Task: estimate the transition-state theory on r2SCAN+rVV10 (no better than guessing on published processes) result for the initial uptake of HfCl4 with no inhibitor on clean copper (100) versus OH-terminated amorphous SiO2 (4.1 OH/nm²) (P_prec = 10 Pa) (remark: this method missed its lab check on sticking probabilities; first steps on ideal surfaces, not a film's selectivity; one patch of a glass that a learned potential made; the slab has a lower form; this approach missed its lab check on selectivity; uptake on Cu(100) may be too high).
Answer: log10 of the ratio of the uptake rate on Cu(100) to that on SiO2 at 150 °C 0.0